[vdW-DF3-opt1] GaN in P6_3/mmc: energy relative to wurtzite = 589.3 meV atom⁻¹